Simulation summary

r2SCAN run on Cr₃Ge [Pm3̄m], -2.25% biaxial strain in the (111) plane finished: average Fermi velocity = 2.665 10⁵ m/s, total energy per atom referenced to zero strain = 16.89 meV/atom, average in-plane stress (tensile positive) = -9.861 GPa
PBEsol run on Pb₂TeO₅ [C2/c] finished: theoretical smallest direct gap = 2.263 eV
PBEsol+D3 run on 2H-tin disulfide, +0.8% biaxial strain in the (0001) plane finished: theoretical energy gap = 1.0 eV; vs observed: unstrained SnS2 (CdI2 type, P-3m1): band gap 2.21 eV (indirect, optical absorption)
PBEsol run on ZrTiCu2 [P4mm] finished: magnetic moment per atom = 0.2 μB per atom
r2SCAN run on ZrW2TiSi4 [Pmm2], at 4 GPa finished: atomic volume = 15 Å3/atom
MACE-MPA-0 (machine-learned potential) run on NbSiC2 [P63mc] finished: frequency of the lowest Γ-point optical mode (negative values denote imaginary frequencies) = 70.96 1/cm
HSEsol run on Cs2NiF6 [Fm-3m] finished: theoretical smallest direct gap = 4.287 eV
PBEsol run on NaTaN₂ [R3̄m], +4.5% biaxial strain in the (0001) plane finished: atomic volume = 13 Å3/atom
PBEsol run on TiWGe₂Si₂ [C2] finished: electronic DOS in a window of about ±0.2 eV centered on the Fermi energy = 0.414 states/eV per atom
PBEsol run on ordered Hg₀.₂₅Zn₀.₇₅S [P3m1], -2% biaxial strain in the (10-10) plane finished: total energy per atom referenced to zero strain = 6.616 meV/atom, average in-plane stress (tensile positive) = -2.478 GPa
SCAN run on Pt₂PdNiGe₄ [Pm] (remark: doubtful: it includes the strain energy of another functional's geometry) finished: formation energy = -0.5 eV per atom
PET-OMat-S (machine-learned potential) run on YScSb₄ [Amm2], -1.2% biaxial strain in the (100) plane finished: atomic volume = 26 Å3/atom
rev-vdW-DF2 run on MoCrS₂Se₂ [P3m1], -2.4% biaxial strain in the (0001) plane finished: lattice strain perpendicular to the (0001) planes = 1.970 %
PBE run on Li₂TaNbO₆ [P4/m] finished: electron band mass = 0.46 m_e
PW91 run on LiBS2 [R3m], at 6 GPa finished: electron band mass = 0.44 m_e
WC run on InAlSb2 [P3m1] finished: electron band mass = 0.04 m_e